DFT results

Crystal & Space group & Case & Functional & Result \\
\hline
Ta$_{12}$OsBi$_3$O$_{36}$ & Cm, #8 & - & DFT (r2SCAN) & volume 12.8 Å³/atom \\
CsBe$_4$B$_3$O$_9$ & Pnma, #62 & H$_{i}$ & derived from HSE06, and from the study of a defect (r2SCAN, against HSE06's band edges) & ΔE$_f$(H⁺) for E$_F$ at the donor level of hydrogen 1.99 eV \\
InCd$_2$Sc$_3$ & P-3m1, #164 & - & r2SCAN+rVV10 & B$_0$ 76 GPa \\
(114)-oriented Zn$_2$Pd$_2$Sr surface & I4/mmm, #139 & - & DFT (r2SCAN) & E$_{surf}$ 0.91 J/m^2 \\